First-principles data

compound  symmetry  case  theory  remark  result
Sc$_{2}$Co$_{3}$RhSn$_{2}$  No. 69  -  PBEsol+DMFT  -  largest lasting moment of a d shell in the paramagnet 0.394 μB; largest instantaneous moment of a d shell 1.426 μB
L12 Pt$_{3}$Sn  No. 221  Co replacing Pt, 1 in 24  r2SCAN  doubtful  net spin moment of the cell 2.279 μB
Cs$_{4}$Ca$_{2}$Cl$_{4}$IBr$_{3}$  No. 38  -  HSE06  -  formation energy -2.22 eV/atom
W3Pd13  Amm2  Hf substituting for W (next to 11 Pd and 1 W), 1 in 6  r2SCAN  -  substitution energy -2.90 eV
CrMn3S6  R-3  Ti substituting for Mn (site 2 of 2), 1 in 9  HSE06  -  substitution energy -2.67 eV
VWSi4  P4/mmm  -  PET-MAD-S 1.6 (machine-learned potential)  -  lowest optical phonon at the zone centre (negative if imaginary) 196.1 cm⁻¹
PdCu$_{2}$Zn$_{3}$  No. 123  -  optB88-vdW  -  density of states within about 0.4 eV of the Fermi level 0.297 states/eV per atom
ZrPdNiSn  No. 216  (110) surface, 4.5 Å film  HSE06  -  density of states within about 0.2 eV of the Fermi level 0.496 states/eV per atom
FeAuZn  No. 129  Mo replacing Fe, 1 in 8  HSE06  -  density of states within about 0.4 eV of the Fermi level 0.311 states/eV per atom; spin polarisation near the Fermi level -30.68 %; largest spin moment on one atom 3.245 μB
ZrTiGeSi3  C2221  neutral Si vacancy (10-fold site), 36-atom cell  r2SCAN  -  density of states within about 0.4 eV of the Fermi level 0.399 states/eV per atom
YScSb$_{2}$  No. 164  -  PBEsol  -  elastic constant C13 48.64 GPa; elastic constant C33 135.7 GPa; elastic constant C44 60.06 GPa; Poisson's ratio (Hill average) 0.261; longitudinal speed of sound in a polycrystal 4.551 km/s; transverse speed of sound in a polycrystal 2.589 km/s
Rh5Zn4Si  P4/mmm  -  rev-vdW-DF2  -  density of states within about 0.2 eV of the Fermi level 0.423 states/eV per atom
potassium dithiomolybdate (K$_{2}$MoO$_{2}$S$_{2}$)  No. 15  (001) surface, 8.2 Å film  PBEsol  -  surface energy 0.14 J/m2
TiAg4Al  Cmmm  -  PBEsol  -  volume 16.1 Å³/atom
SnPtS$_{2}$Se$_{2}$  No. 12  isolated sheet, 2 layers  PET-OMat-S+D3(BJ) (machine-learned potential)  -  cleavage energy 0.49 J/m2
Cd2ZnSeTe2  I-4m2  (100) surface, 11.0 Å film  PBEsol  -  electron affinity 4.04 eV
TiPdZn$_{2}$  No. 216  Cu replacing Pd, 1 in 8  LDA  -  density of states within about 0.4 eV of the Fermi level 0.445 states/eV per atom
MgZrN2  I41/amd  (101) surface, 4.0 Å film  HSE06  doubtful  surface energy 1.41 J/m2
HgGaTeI  No. 156  isolated sheet, 1 layer  HSE06+D3  doubtful  ionization potential 6.00 eV
Sc$_{4}$Si$_{3}$  No. 220  neutral B interstitial defect, 28-atom cell  rSCAN  -  density of states within about 0.4 eV of the Fermi level 0.428 states/eV per atom
Fe5Co3Pt2  P4/mmm  (110) surface, 7.7 Å film  HSE06  -  magnetic moment 2.23 μB/atom
ScTiNi  Pnma  (001) surface, 3.7 Å film  vdW-DF2  -  work function 3.38 eV
Sc$_{2}$Cu$_{2}$Bi  No. 127  neutral Bi-site vacancy, 30-atom cell, from the pure elements  vdW-DF-cx  doubtful: it includes the strain energy of another functional's geometry  formation energy 2.91 eV
Ca$_{2}$Pd$_{3}$AgSb$_{4}$  No. 21  Zn replacing Pd (5-fold site), 1 in 9  HSE06  -  density of states within about 0.4 eV of the Fermi level 0.319 states/eV per atom